## bare W(110), reaction Hf(MeCp)2Me(OMe) → Hf(MeCp)2(OMe)* + Me* (Hf(MeCp)2Me(OMe) = methoxo(methyl)bis(methylcyclopentadienyl)hafnium) at a full inhibitor layer of aniline (bound by aniline → C6H6N* + ½ H2; 2.7 per nm²), less one molecule per cell,, 1.48 nm² cell
r²SCAN+rVV10 results
remark: an unconfirmed saddle
atoms-in-molecules (AIM) charge of the reacting W atom at the transition state: 0.32 e
atoms-in-molecules (AIM) charge of the reacting Hf atom at the transition state: 2.13 e
atoms-in-molecules (AIM) charge of the reacting C atom at the transition state: -0.62 e